formula, space group, method, result
Ba2ScAlS5, Cmc21, HSE06, calculated band gap Eg 2.90 eV
CeVO4Cl, C2/m, r2SCAN, mean net atomic charge of Ce from Bader analysis 2.45 e; mean net atomic charge of V from Bader analysis 2.29 e; mean net atomic charge of O from Bader analysis -1.04 e; mean net atomic charge of Cl from Bader analysis -0.60 e
NbGe, Cmcm, r2SCAN, unscreened free-electron (Drude) plasma energy 2.78 eV; minimum unscreened plasma energy over polarizations 2.05 eV; lowest bulk plasmon energy 19.45 eV; total solar absorptance of an opaque surface 47 %; fraction of daylight transmitted by a 10-nm-thick film 21 %; width of the photon-energy range with hyperbolic dispersion 0.00 eV
MgMnHfSe4, Imma, r2SCAN, electron effective mass along b 0.34 m₀; electron effective mass along the a axis 0.46 m₀; me*[001] 1.6 m₀